1. bare Pt(111), surface Pt atom (bonded to 9 Pt, and to C of the adsorbate; 0.2 Å above the adsorbate-free surface's top heavy atom; one of 6 alike) beside reacted dicobalt hexacarbonyl tert-butylacetylene (split into C12H9Co2O6 (on Pt) and H (on Pt)), coverage 0.94 per nm²: PBEsol ΔSCF on r2SCAN+rVV10 geometries (remark: its lab check passed, but had no case like this; other products may be lower) Pt 4f7/2 binding energy (referenced to the Fermi level, calibrated to one measured line) 71.49 eV, binding energy offset of the platinum 4f7/2 photoemission peak from the substrate's own peak 0.43 eV